crystal, functional, remark, thermochemical threshold E_th(0 K) [eV]
gas-phase dissociative ionization e⁻ + MgH(iPr) → Mg(iPr) + H⁺ + 2 e⁻, B2GP-PLYP-D3(BJ)//ωB97X-D3(BJ), not checked against measurements, 16.35
gas-phase dissociative electron attachment e⁻ + PHEt → PH⁻ + C2H5, ωB97M-V//ωB97X-D3(BJ), not checked against measurements, 1.78
the gas-phase dissociative ionization e⁻ + Hf(OMe)3 → Hf(OMe)2⁺ + OCH3 + 2 e⁻, PBE0-D3(BJ)//ωB97X-D3(BJ), not checked against measurements, 10.85
gas-phase dissociative ionization e⁻ + TiCl(OMe)3 → TiCl(OMe)2 + OCH3⁺ (rearranged) + 2 e⁻, B2GP-PLYP-D3(BJ)//ωB97X-D3(BJ), not checked against measurements, 11.33